Computed values

Crystal	Symmetry	System	Functional	Remark	Result	experimental value
Ni7CoGe4Si4	Pm, monoclinic	-	PBEsol	-	mean atomic volume 12.4 Å³/atom	-
Pt2SbAs	P-6m2, hexagonal	+2% biaxial strain in the (0001) plane, other dimensions held	SevenNet-0 (machine-learned potential)	-	energy difference ΔE with respect to the unstrained lattice 12.85 meV/atom; half-trace of the in-plane stress tensor (compression negative) 4.852 GPa	-
TiS2	-	two-dimensional crystal	HSE06	-	theoretical electronic band gap 0.47 eV	-
ScGa2N3	P63mc, hexagonal	-	PBE	-	m_e* 0.21 m0	-
SnTiSr2O6	C2/m, monoclinic	-	PBE	-	mean atomic volume 13.0 Å³/atom	-
NbTaSe8	P422, tetragonal	-	PBE	-	mean atomic volume 23.3 Å³/atom	-
LuCaBaAsO6	F-43m, cubic	-	PBE	-	unit-cell edge length a 8.073 Å; density 6.606 g cm⁻³; ⟨d_NN⟩ 2.098 Å	-
Ni	-	at 12 GPa	PBEsol	-	magnetic moment per atom 0.62 μ_B/atom	Ni (fcc, Fm-3m) at ambient pressure: saturation moment per atom 0.604 μB
SnSi2Ge3	I-4m2, tetragonal	+0.75% biaxial strain in the (001) plane	GFN1-xTB (tight binding)	-	energy difference ΔE with respect to the unstrained lattice 0.829 meV/atom; half-trace of the in-plane stress tensor (compression negative) 0.713 GPa	-
HfPbLa2O6	R-3, rhombohedral	at 8 GPa	PBE	-	unit-cell edge length a 6.108 Å; unit-cell edge length c 14.19 Å; density 8.255 g cm⁻³; ⟨d_NN⟩ 2.156 Å; minimum first-shell coordination distance d_min of Pb 2.470 Å; maximum distance from Pb to its first-shell neighbors 2.470 Å	-
ZrSi4GeN8	I-4	+1.6% biaxial strain in the (001) plane	MACE-MPA-0 (machine-learned potential)	-	energy difference ΔE with respect to the unstrained lattice 2.463 meV/atom; half-trace of the in-plane stress tensor (compression negative) 2.170 GPa	-
InTaO4	Cmmm	-	PBE	-	theoretical electronic band gap 2.47 eV	-
SiGe	Pmma	+2.4% biaxial strain in the (100) plane	WC	-	energy difference ΔE with respect to the unstrained lattice 13.71 meV/atom; half-trace of the in-plane stress tensor (compression negative) 4.051 GPa	-
AlB7N8	Cm, monoclinic	at 2 GPa	PBE+D3(BJ)	-	theoretical electronic band gap 1.71 eV	-
ScInO3	P3m1, trigonal	-	r2SCAN	-	mean atomic volume 11.8 Å³/atom	-
Ga5P2AsSb2	Cm, monoclinic	-	PBEsol	-	m_e* 0.04 m0	-
PdCo3Si4	R3, rhombohedral	-	SevenNet-l3i5 (machine-learned potential)	-	lowest optical-branch frequency at the BZ center (negative for an imaginary mode) 113.8 cm⁻¹	-
Ga2PBr	P4/mmm, tetragonal	-	PBEsol	-	density 5.331 g cm⁻³; ⟨d_NN⟩ 2.943 Å; unit-cell edge length a 4.957 Å; unit-cell edge length c 3.173 Å; average nearest-neighbor distance at the 8-coordinate Ga site 2.943 Å	-
ScGa6InN8	P-42m, tetragonal	-	PBE	-	density 5.670 g cm⁻³; ⟨d_NN⟩ 2.003 Å; unit-cell edge length a 4.660 Å; unit-cell edge length c 9.309 Å; average nearest-neighbor distance at the 4-coordinate Sc site 2.076 Å	-
Pb2Cd4S3Se3	P3m1, trigonal	-	PBEsol+U	doubtful	reciprocal of the direction-averaged inverse hole effective mass 0.831 m0	-
TiNbVN3	Imm2	-1.5% uniaxial strain along [100]	PBE	-	density of states within about 0.2 eV of the Fermi energy 0.537 states/eV per atom; spin polarization P close to the Fermi level 10.63 %; maximum spin magnetic moment on a single atom 0.679 μB; energy difference ΔE with respect to the unstrained lattice 2.689 meV/atom; axial stress under uniaxial loading (tensile positive) -5.812 GPa	-
Zn3As2O8	C2/c	on the lattice of Zn3P2O8	vdW-DF2	-	m_e* 0.34 m0	-
MoCrN2	R-3m, rhombohedral	-	WC	not the ground state	theoretical electronic band gap 0.00 eV	-
Ga4Tl4SSe7	P3m1, trigonal	-	r2SCAN+D3(BJ)	-	theoretical electronic band gap 0.38 eV	-